DFT results

Na2PbF4 (space group Fd-3m) by DFT (r2SCAN) => distance to the next valence band 0.00 eV
Sc6Rh5Al intermetallic (space group Immm, orthorhombic) by DFT (r2SCAN) => width of hyperbolic range 0.00 eV, mean interband ε2 from 800 to 2500 nm 54
magnesium cadmium oxide MgCdO2 (space group I-42d, tetragonal) by DFT (r2SCAN) => bulk over shear modulus 3.62, longitudinal sound speed 5.58 km/s, transverse sound speed 2.51 km/s, mean sound speed 2.83 km/s, Debye temperature 351 K, minimum lattice thermal conductivity 1.0 W/(m K)
C10H2F4 (space group P21/c, monoclinic) by r²SCAN+rVV10 => formation energy -0.2 eV per atom
La3RhNTe (space group P21/m, monoclinic) by r²SCAN+rVV10 => absorption of a small sphere in water (400 to 700 nm) 10 μm²/μm³, absorption of a small sphere in water (700 to 1350 nm) 4.9 μm²/μm³
strontium calcium silicide SrCa3Si2 (space group Pmc21, orthorhombic) by DFT (r2SCAN) => field gradient Vzz (Sr) 3.32 ×10²¹ V/m², field gradient's asymmetry (Sr) 0.41, quadrupole coupling size (Sr) 24.5 MHz, highest NQR line (Sr) 4.03 MHz
yttrium iridium zinc germanide Y2Ir4ZnGe3 (space group P-4m2, tetragonal) by DFT (r2SCAN) => shear modulus 40.5 GPa, Young's modulus 113 GPa, Poisson ratio 0.39, density 11.6 g/cm³, hydrostatic bulk modulus 171 GPa, universal anisotropy index 0.37
Y5ZrRu6 intermetallic (space group Immm, orthorhombic), 99Ru Mössbauer spectrum by DFT (r2SCAN) => mean isomer shift against Ru metal -0.17 mm/s
yttrium sulfide Y4S3 (space group R-3m, rhombohedral) by r²SCAN+rVV10 => resistivity times mean free path along worst axis 52.4 ×10⁻¹⁶ Ω m²
potassium indium plutonium chloride KInPuCl5 (space group P-1, triclinic) by r²SCAN+rVV10 => distance to the next valence band of its spin 0.03 eV, distance to the valence top of the other spin 1.20 eV
C4N5S3 (space group P-1) by r²SCAN+rVV10 => magnetic moment 0.0 μB per atom
yttrium nickel indium germanide Y4Ni2InGe4 (space group C2/m, monoclinic) by DFT (r2SCAN) => formation energy -0.9 eV per atom
zinc beryllium selenide ZnBeSe2 (space group I-42d, tetragonal) by DFT (r2SCAN) => shear modulus 41.4 GPa, Young's modulus 104 GPa, Poisson ratio 0.26, density 4.88 g/cm³, hydrostatic bulk modulus 72.1 GPa, universal anisotropy index 0.54
Ba2YGaS5 (space group P-1) by hybrid DFT (HSE06) => theoretical band gap 3.0 eV
cerium ruthenium boride CeRu4B4 (space group I41/acd, tetragonal) by DFT (r2SCAN) => elastic constant (C11) 454 GPa, elastic constant (C12) 150 GPa, elastic constant (C13) 172 GPa, elastic constant (C33) 447 GPa, elastic constant (C44) 142 GPa, elastic constant (C66) 111 GPa
CuIn2SbO6 (space group R3, rhombohedral) by DFT (r2SCAN) => resistivity times mean free path along worst axis 567 ×10⁻¹⁶ Ω m²